Simulation summary

## the gas-phase ion-pair formation e⁻ + 1-C6H12 → nPr⁺ (rearranged) + allyl⁻ + e⁻, parent molecule: 1-hexene, allyl: allyl radical
ωB97M-V//ωB97X-D3(BJ) results
remark: not checked against measurements
thermodynamic threshold (T = 0 K): 9.72 eV

## electron-induced loss of a singly charged fluorine cation from gas-phase SeOF3 leaving neutral SeOF2 and 2 free electrons
ωB97M-V//ωB97X-D3(BJ) results
remark: not checked against measurements
thermodynamic threshold (T = 0 K): 18.27 eV

## reaction MoO2Cl(NH2)(g) + e⁻ → MoO2(NH2)⁺(g) + Cl(g) + 2e⁻
r²SCAN-D4//ωB97X-D3(BJ) results
remark: not checked against measurements
thermodynamic threshold (T = 0 K): 12.86 eV

## the gas-phase ion-pair formation e⁻ + Se(NHMe)2 → Se(NHMe)⁻ + NHMe⁺ (rearranged) + e⁻
PBE0-D3(BJ)//ωB97X-D3(BJ) results
remark: not checked against measurements
thermodynamic threshold (T = 0 K): 6.85 eV

## gas-phase dissociative electron attachment e⁻ + HfCp2(OMe) → HfCp2 + OCH3⁻
ωB97M-V//ωB97X-D3(BJ) results
remark: not checked against measurements; a ground state's spin is unsure
thermodynamic threshold (T = 0 K): 3.60 eV

## gas-phase ion-pair formation e⁻ + MgHEt → MgEt⁺ + H⁻ + e⁻
ωB97M-V//ωB97X-D3(BJ) results
remark: not checked against measurements
thermodynamic threshold (T = 0 K): 8.62 eV

## electron-induced dipolar dissociation of gaseous WH2Cl into Cl⁻ and rearranged WH2⁺
PBE0-D3(BJ)//ωB97X-D3(BJ) results
remark: not checked against measurements
thermodynamic threshold (T = 0 K): 9.24 eV

## the gas-phase dissociative electron attachment e⁻ + ZnH(tBu) → ZnH⁻ + tBu
PBE0-D3(BJ)//ωB97X-D3(BJ) results
remark: not checked against measurements
thermodynamic threshold (T = 0 K): 1.57 eV